Computed values

formula & symmetry & case & method & remark & substitution energy [eV] \\
\hline
NbWS$_3$Se & P1, #1 & P dopant on a Se site (next to 2 Nb and 1 W), substituted fraction x = 1/4 & rVV10 & - & 1.3 \\
TiNbCuAl$_5$ & P4/mmm, #123 & Hf dopant on a Nb site, substituted fraction x = 1/4 & DFT (r2SCAN) & - & 0.2 \\
SnSi4C3Ge2 & Cm & Ga substituting for Si (site 4 of 4), 1 in 12 & PBE+D3(BJ) & doubtful: it includes the strain energy of another functional's geometry & 0.2 \\
Mg$_7$Li & P-6m2, #187 & Pb dopant on a Mg site (site 2 of 3), substituted fraction x = 1/21 & SevenNet-0 (machine-learned potential) & - & -0.3 \\